DFT results

hydroxylated monoclinic HfO2(-111), with 2.3 terminal OH and 2.3 bridging OH per nm², surface Hf atom (bonded to 6 O, and to F of the adsorbate; 1.9 Å below the adsorbate-free surface's top heavy atom) beside intact adsorbed CF4, coverage 0.76 per nm²
functional: PBEsol ΔSCF on r2SCAN+rVV10 geometries
remark: its lab check passed, but had no case like this; less sure for a transition metal in a compound
Hf 4f7/2 binding energy shift relative to the substrate peak: 0.22 eV